orthorhombic Al1 As4 Ga3 [Pmm2], neutral V$_{Ga}$ center (site 2 of 2), supercell of 32 atoms by PBEsol (remark: doubtful: the moment doesn't fit the electron count, so bands are partly filled on this k-mesh) → net spin moment of the cell 1.888 μB, largest spin moment on one atom 0.103 μB
cubic Ba2 O6 Ti1 Zr1 [Fm-3m], neutral V$_{Ba}$ center, supercell of 40 atoms by PBE (remark: doubtful: the moment doesn't fit the electron count, so bands are partly filled on this k-mesh) → net spin moment of the cell 0.665 μB, largest spin moment on one atom 0.033 μB
Cu2PtWO6 [R-3], neutral W vacancy, 40-atom cell by PBE (remark: doubtful: the moment doesn't fit the electron count, so bands are partly filled on this k-mesh) → net spin moment of the cell 2.591 μB, largest spin moment on one atom 0.210 μB
CrAlO2Cl2 [Pmm2], N substituting for O (site 2 of 2), 25% N by r2SCAN+rVV10 → net spin moment of the cell 5 μB, largest spin moment on one atom 2.644 μB
Mg4S2SeTe [P3m1], neutral Mg vacancy (next to 3 S and 1 Se), 32-atom cell by r2SCAN (remark: doubtful: the moment doesn't fit the electron count, so bands are partly filled on this k-mesh) → net spin moment of the cell 1.175 μB, largest spin moment on one atom 0.200 μB
monoclinic Al3 N4 Y1 [C2/m], Cd$_{Al}$ center (6-fold site), 1/12 substitution by r2SCAN+rVV10 (remark: doubtful: the moment doesn't fit the electron count, so bands are partly filled on this k-mesh) → net spin moment of the cell 0.881 μB, largest spin moment on one atom 0.085 μB
trigonal C4 Si3 Sn1 [P3m1], N$_{C}$ center (site 3 of 4), 6.25% N doping by HSE06 (remark: doubtful) → net spin moment of the cell 0.500 μB, largest spin moment on one atom 0.010 μB
w-BN [P63mc], neutral N interstitial, 36-atom cell by r2SCAN+rVV10 → net spin moment of the cell 1 μB, largest spin moment on one atom 0.324 μB
hexagonal Mo1 O4 W1 [P-6m2], Cl$_{O}$ center (next to 3 W), 25% Cl doping by HSE03 (remark: doubtful) → net spin moment of the cell 0.208 μB, largest spin moment on one atom 0.128 μB
Ba2AlTaO6 [Fm-3m], neutral Ba vacancy, 40-atom cell by PBE (remark: doubtful: the moment doesn't fit the electron count, so bands are partly filled on this k-mesh) → net spin moment of the cell 0.657 μB, largest spin moment on one atom 0.027 μB
rhombohedral Al5 Ga1 N6 [R3], Mg$_{Al}$ center (site 3 of 3), 1/20 substitution by PBE → net spin moment of the cell 0.919 μB, largest spin moment on one atom 0.082 μB
2H-WSSe, Cl$_{S}$ center, 1/8 substitution by r2SCAN+D3(BJ) (remark: doubtful: the moment doesn't fit the electron count, so bands are partly filled on this k-mesh) → net spin moment of the cell 0.664 μB, largest spin moment on one atom 0.159 μB
willemite-II Si3N4 [I-43d], neutral Si vacancy, 28-atom cell by PBEsol → net spin moment of the cell 4 μB, largest spin moment on one atom 0.435 μB
hexagonal Ca1 Cl1 F1 [P6$_3$/mmc], neutral H$_{i}$ center, supercell of 24 atoms by RPBE → net spin moment of the cell 1 μB, largest spin moment on one atom 0.338 μB
ZrSnS2Se2 [Pm], P substituting for Se (next to 2 Sn and 1 Zr), 1 in 8 by PBE+D3(BJ) (remark: doubtful) → net spin moment of the cell 0.405 μB, largest spin moment on one atom 0.104 μB
trigonal Bi2 Ge1 Sb2 Te7 [P3m1], Ti$_{Sb}$ center (site 2 of 2), 1/6 substitution by rSCAN → net spin moment of the cell 1 μB, largest spin moment on one atom 0.956 μB
trigonal Hg1 S1 Se1 Zn1 [P3m1], Cu$_{Zn}$ center, 1/9 substitution by LDA (remark: doubtful) → net spin moment of the cell 0.134 μB, largest spin moment on one atom 0.033 μB
hexagonal Ba2 H3 N1 O6 [P-62m], La$_{Ba}$ center, 1/4 substitution by MS2 → net spin moment of the cell 1 μB, largest spin moment on one atom 0.267 μB
In3Ga3PAs5 [P3m1], C substituting for As (site 2 of 5), 20% C by SCAN (remark: doubtful) → net spin moment of the cell 0.189 μB, largest spin moment on one atom 0.032 μB
orthorhombic perovskite barium titanate, P$_{O}$ center (next to 2 Ti), 1/18 substitution by PBE → net spin moment of the cell 1 μB, largest spin moment on one atom 0.371 μB
trigonal Ge2 Sc2 Te5 [P-3m1], neutral V$_{Sc}$ center, supercell of 36 atoms by rev-vdW-DF2 (remark: doubtful: the moment doesn't fit the electron count, so bands are partly filled on this k-mesh) → net spin moment of the cell 0.778 μB, largest spin moment on one atom 0.087 μB
AgPS3 [C2/m], neutral P vacancy, 30-atom cell by PBEsol → net spin moment of the cell 0.999 μB, largest spin moment on one atom 0.146 μB
tetragonal F2 Se1 Zr1 [P4/mmm], Nb$_{Zr}$ center, 1/8 substitution by PBE → net spin moment of the cell 1 μB, largest spin moment on one atom 0.506 μB
rhombohedral Mg3 O4 Zn1 [R-3m], neutral V$_{Mg}$ center (site 1 of 2), supercell of 32 atoms by WC (remark: doubtful: the moment doesn't fit the electron count, so bands are partly filled on this k-mesh) → net spin moment of the cell 0.789 μB, largest spin moment on one atom 0.180 μB
ilmenite-type MgGeO3 [R-3], neutral Mg vacancy, 40-atom cell by PW91 → net spin moment of the cell 2 μB, largest spin moment on one atom 0.179 μB
trigonal bismuth monotelluride [P-3m1], neutral V$_{Bi}$ center (site 1 of 3), supercell of 36 atoms by PBE+D3(BJ) (remark: doubtful: the moment doesn't fit the electron count, so bands are partly filled on this k-mesh) → net spin moment of the cell 1.429 μB, largest spin moment on one atom 0.150 μB
O3-potassium chromium disulfide, Sr$_{K}$ center, 25% Sr doping by LDA (remark: doubtful: the moment doesn't fit the electron count, so bands are partly filled on this k-mesh) → net spin moment of the cell 12.08 μB, largest spin moment on one atom 3.179 μB
orthorhombic barium disilicide [Pnma], Ga$_{Si}$ center (site 1 of 3), 1/16 substitution by WC (remark: doubtful) → net spin moment of the cell 0.477 μB, largest spin moment on one atom 0.098 μB
monoclinic Mo3 S3 Se7 W2 [Cm], neutral V$_{W}$ center (next to 3 S and 3 Se), supercell of 30 atoms by rVV10 (remark: doubtful: it relaxed to a cell whose proportions differ from the given one's by over 8%) → net spin moment of the cell 0.109 μB, largest spin moment on one atom 0.037 μB
As1 Ge2 P1, Si$_{As}$ center (site 3 of 3) in a sheet, 16.7% Si doping by PBE → net spin moment of the cell 1 μB, largest spin moment on one atom 0.189 μB
trigonal Al1 Ga2 N3 [P3m1], C$_{N}$ center (site 5 of 6), 5.56% C doping by PBE+D3(BJ) (remark: doubtful) → net spin moment of the cell 0.000 μB, largest spin moment on one atom 0.000 μB
pyrite-type magnesium peroxide, neutral Li$_{i}$ center, supercell of 24 atoms by LDA → net spin moment of the cell 1 μB, largest spin moment on one atom 0.119 μB